First-principles data

a-InGaZnO4, In atom (neighbours O at 2.07, 2.13, 2.17, 2.19 and 2.22 Å; nearest metal Zn at 3.06 Å; 4.19 Å from the defect) at an O vacancy (charge +1; the missing O was bonded to 1 In and 3 Zn; nearest metals Zn at 2.0 Å, In at 2.1 Å, Zn at 2.2 Å, Zn at 2.5 Å and Zn at 3.4 Å); LAK on r2SCAN geometries (remark: a learned potential made the glass; it may ionize in a larger cell; this form is never the stable one in HSE06); net s spin on the atom (in its PAW sphere): 0.003 electrons; net p spin on the atom (in its PAW sphere): 0.000 electrons; net d spin on the atom (in its PAW sphere): 0.000 electrons